DFT results

formula; space group; case; method; result
B2 CoTi (110) surface; Pm-3m, No. 221; terminated by CoTi over CoTi; r2SCAN; sphere-integrated magnetic moment of the topmost cobalt atoms 1.16 μ_B
CoSb2O4 (210) surface; P42/m, No. 84; terminated by a half-occupied layer of Co over SbO2; r²SCAN+U; sphere-integrated magnetic moment of the topmost cobalt atoms 2.38 μ_B
AuCoBa2N (110) surface; P4/mmm, No. 123; terminated by a half-occupied layer of Ba over CoAuN; r2SCAN; sphere-integrated magnetic moment of the topmost cobalt atoms 1.44 μ_B
CrVO4-type TiPO4 (010) surface; -; terminated by P over 2 O and 2 O; r²SCAN+U; sphere-integrated magnetic moment of the topmost titanium atoms 0.00 μ_B
Mn3Ni2O8 (100) surface; C2/m, No. 12; terminated by Ni over 4 O; r²SCAN+U; "sphere-integrated magnetic moment of the topmost nickel atoms 1.54 μ_B; sphere-integrated magnetic moment of the topmost manganese atoms 2.58 μ_B"
CuBaSi4O10 (001) surface; P4/ncc, No. 130; terminated by a half-occupied layer of Ba over CuO4; r2SCAN; sphere-integrated magnetic moment of the topmost copper atoms 0.71 μ_B
monoclinic FeGe (31-2) surface; -; terminated by FeGe2 over 2 Fe; r2SCAN; sphere-integrated magnetic moment of the topmost iron atoms 2.91 μ_B
GdIr2; Fd-3m; (100) surface, ending in half a plane of Gd over 2 Ir; r2SCAN; sphere-integrated magnetic moment of the topmost gadolinium atoms 7.13 μ_B
CrH2; I4/mmm; (101) surface, ending in H over Cr; r2SCAN; sphere-integrated magnetic moment of the topmost chromium atoms 2.63 μ_B
Mo2Co2NaO10H3 (001) surface; C2/m, No. 12; terminated by O over a half-occupied layer of Na and Mo; r²SCAN+U; sphere-integrated magnetic moment of the topmost cobalt atoms 2.60 μ_B
AlMn (001) surface; Pmma, No. 51; terminated by Mn over 2 Al; r2SCAN; sphere-integrated magnetic moment of the topmost manganese atoms 3.88 μ_B
AlB2-type MnB2 (10-11) surface; -; terminated by B over Mn; r2SCAN; sphere-integrated magnetic moment of the topmost manganese atoms 3.02 μ_B
Cu2Na2Si4O11 (010) surface; P-1, No. 2; terminated by Na over O and Si; r2SCAN; sphere-integrated magnetic moment of the topmost copper atoms 0.65 μ_B
VCaO2 (21-34) surface; R-3m, No. 166; terminated by VCaO2 over VCaO2; r²SCAN+U; sphere-integrated magnetic moment of the topmost vanadium atoms 1.99 μ_B
VZrO4 (110) surface; C2/m, No. 12; terminated by O over O and V; r²SCAN+U; sphere-integrated magnetic moment of the topmost vanadium atoms 0.73 μ_B
PuSi (100) surface; Pnma, No. 62; terminated by Pu over Si; r2SCAN; sphere-integrated magnetic moment of the topmost plutonium atoms 5.32 μ_B